[r2SCAN] corundum-type Nb2Mg4O9 (remark: doubtful): hole mass (harmonic mean over directions) = 1.342 m_e
[r²SCAN+D3(BJ)] Ca2CdO3 [Immm] (remark: doubtful): hole mass (harmonic mean over directions) = 1.145 m_e
[PBEsol] La2SeSO2 [Cmc21, no. 36] (remark: doubtful): hole mass (harmonic mean over directions) = 0.728 m_e
[r²SCAN+D3(BJ)-ATM] VMg5O6 [C2/m, no. 12] (remark: doubtful): hole mass (harmonic mean over directions) = 5.522 m_e
[r²SCAN+D4] In2TeSe [Cm], sheet, 1 layer: hole mass (harmonic mean over directions) = 0.783 m_e
[r2SCAN] La4Ti2N4TeS3 [Amm2]: hole mass (harmonic mean over directions) = 0.464 m_e, energy of mixing from La2TiN2S2 and La2TiN2Te2 in the I4/mmm structure = 32.34 meV/atom
[PBEsol] BST50 [P4mm, no. 99] (remark: doubtful): hole mass (harmonic mean over directions) = 1.165 m_e
[r²SCAN+D3(BJ)] W2S3Te [C2/m, no. 12], nanosheet, 3 monolayers: hole mass (harmonic mean over directions) = 0.716 m_e